Computed values

a single Ir adatom at an A step (with a square microfacet), with Sb in every second site of its edge, of Ir(111) by PBEsol (remark: the same calculation in r2SCAN+rVV10 missed its lab check on metal adatoms; the adatom is metastable, as it's lower once it enters or rearranges the surface; the added element's arrangement is assumed) -> adsorption energy at the step foot, relative to the free atom (negative = bound) -7.345 eV
lone copper adatom at a close-packed step on Cu(100) whose edge has tungsten in every second site by PBEsol (remark: the same calculation in r2SCAN+rVV10 missed its lab check on metal adatoms; the added element's arrangement is assumed) -> adsorption energy at the step foot, relative to the free atom (negative = bound) -3.949 eV
Rh/Rh(111), single adatom at a B-type step with alternating Rh and Ru edge atoms by RPBE (remark: the same calculation in r2SCAN+rVV10 missed its lab check on metal adatoms; the added element's arrangement is assumed) -> adsorption energy at the step foot, relative to the free atom (negative = bound) -4.606 eV
a single Mo adatom at a close-packed step, with Cu in every second site of its edge, of Mo(110) by PBEsol (remark: the same calculation in r2SCAN+rVV10 missed its lab check on metal adatoms; the adatom is metastable, as it's lower once it enters or rearranges the surface; the added element's arrangement is assumed) -> adsorption energy at the step foot, relative to the free atom (negative = bound) -6.555 eV
isolated aluminum adatom at an A step on Al(111) by r2SCAN+rVV10 (remark: this method missed its lab check on metal adatoms) -> adsorption energy at the step foot, relative to the free atom (negative = bound) -3.634 eV